Simulation summary

With PBEsol, we obtain for SrPd2Sb (R-3m) a lowest optical phonon at the zone centre (negative if imaginary) of 61.19 cm⁻¹, a resistivity from phonons at 300 K (in the basal plane) of 14.94 μΩ cm, a resistivity from phonons at 300 K (along c) of 174.6 μΩ cm, an electron-phonon coupling constant λ of 0.396 and an electrons' mean free path at 300 K of 7.455 nm.